Computed values

gaseous CO(OH)2⁺, doublet, cation of: carbonic acid
functional: ωB97X-D3(BJ)
Hirshfeld atomic spin population of carbon: 0.04
net Hirshfeld spin on the oxygen centre with no bonded hydrogen neighbours: 0.88

gaseous CF3NF2⁺, doublet, cation of: pentafluoromethylamine
functional: ωB97X-D3(BJ)
Hirshfeld atomic spin population of carbon: 0.04
Hirshfeld atomic spin population of nitrogen: 0.63

gaseous CF3SO3H⁻, doublet, in loosely held pieces, anion of: trifluoromethanesulfonic acid
functional: ωB97X-D3(BJ)
Hirshfeld atomic spin population of carbon: 0.66
Hirshfeld atomic spin population of sulfur: 0.06